Simulation summary

According to HSE, Sc₁₅Ta₁₆O₆₀(AsO₄) (C2) has a bandgap calculated with spin–orbit coupling (SOC) of 4.25 eV.